Calculated properties

We ran binary-encounter-Bethe (BEB) theory on G0W0 levels//ωB97X-D3(BJ) on gaseous Mo(C2Me2)(CO)5 (name: (2-butyne)pentacarbonylmolybdenum) (remark: not checked against measurements) and found that its Maxwellian EII rate coefficient at kT_e = 2 eV is 1.5e-15 m³/s, its Maxwellian EII rate coefficient at kT_e = 3 eV is 8.6e-15 m³/s, its Maxwellian EII rate coefficient at kT_e = 5 eV is 4.5e-14 m³/s and its Maxwellian EII rate coefficient at kT_e = 10 eV is 2.2e-13 m³/s.
We ran HSE on a Si vacancy near the interface of SiO2 on 4H-SiC(1-100) (1.0 Å into the 4H-SiC from interface 1, at a site bonded to 3 C + 1 O) (remark: one site in one model; the defect moves or rebonds away from this site; this method missed its lab check) and found that its C-13 Fermi contact hyperfine constant A_iso of the most spin-polarized atom, charge state +3 is 113.8 MHz.
When a W_i center in cubic La2O3 is calculated with r²SCAN with HSE06 band edges (remark: a lower state may be missing; spin-orbit coupling matters here, and is left out; less sure for a partly filled d or f shell; r2SCAN misplaces the host's 4f levels; a charge may not be stable; the host's gap may be too narrow), the ε(+3/+2) − E_v is 3.22 eV, the E_c − ε(+3/+2) is 1.70 eV, the ε(+2/+1) − E_v is 3.33 eV and the E_c − ε(+2/+1) is 1.60 eV.
When the gas-phase reaction MoF6 + Si(NH2)4 → Mo(NHSi(NH2)3)F5 + HF (second reactant: a molecular model of an amino group; surface modeled: silicon nitride) is calculated with PW6B95-D3(BJ)//ωB97X-D3(BJ) (remark: not checked against measurements; the new group bends back onto the metal, which a surface may not allow), the ΔH_r(T = 298 K) is -12.0 kJ mol⁻¹.
When Al(CH3CH(CH2)CH3)3F* + RuF4* → Al(CH3CH(CH2)CH3)2F* + Ru(CH3CH(CH2)CH3)F4* on the Al/Ru-terminated RuAl(110) surface is calculated with harmonic transition-state theory on r²SCAN+rVV10//rev-vdW-DF2 (remark: the same calculation in rev-vdW-DF2 missed its lab check on barriers; the barrier may be too low, as DFT didn't follow the whole path; the slab's lower magnetic state isn't used), the log10(k_rev/s⁻¹) at 300 °C, per site at unit coverages is -1.5.
When boundary diffusion of Bi in fcc Cu along the Σ11 (113)[1-10] symmetric tilt boundary is calculated with GGA-PBEsol (remark: the same calculation in r2SCAN missed its lab check), the excess energy of Bi on a substitutional site over the most favorable Bi configuration there is 0.00 eV and the energy of the Bi_Cu–V_Cu pair relative to the most stable Bi state there is 0.04 eV.
When Pt on Al's site in wurtzite AlN (P63mc) (charge -1, spin 1, about Cs symmetry, nucleus: Al with 4 N at 1.85 to 1.90 Å, 3.1 Å from the atom with the most spin, mean of 2 alike) is calculated with DD-PBE0 on HSE06 geometries (remark: the isotropic part lacks core polarization), the isotropic hyperfine parameter a for ²⁷Al is -4.50 MHz and the ²⁷Al anisotropic hyperfine constant b (A∥ = a + 2b) is -0.35 MHz.
We ran PBEsol on HSE06 geometries on the B_Ga-Fe_Ga complex in wurtzite GaN (P63mc) (charge 0, spin 5/2, about C1 symmetry, nucleus: Ga with 4 N at 1.94 to 1.95 Å, 3.22 Å from the atom with the most spin) (remark: the isotropic part lacks core polarization) and found that its Fermi contact term for ⁶⁹Ga is 10.9 MHz and its dipolar hyperfine coupling T(⁶⁹Ga) (A∥ = A_iso + 2T) is 1.27 MHz.